Simulation summary

* near-interface N_O plus F in an a-Al₂O₃/a-InGaZnO₄ stack, distance from interface 1 into the amorphous InGaZnO₄: 2.5 Å: r2SCAN (remark: one site in one model; includes a wider rearrangement of the stack; its depth differs with its charge; not checked against measurements) energy required to remove the F atom to a free atom, with the Fermi level at the VBM of amorphous InGaZnO₄ 2.37 eV, detachment energy of fluorine as a free atom when the Fermi level lies at midgap of amorphous InGaZnO₄ 3.57 eV